Simulation summary

Cd3Zn3Se3TeS2 (Cm); HSE06 (remark: doubtful: it includes the strain energy of another functional's geometry); mixing enthalpy with respect to R3m CdZnSeTe and R3m CdZnSeS: -1.182 meV per atom
Cd3Zn3Se3Te2S (Cm); r²SCAN (remark: doubtful: it includes the strain energy of another functional's geometry); mixing enthalpy with respect to R3m CdZnSeTe and R3m CdZnSeS: -2.859 meV per atom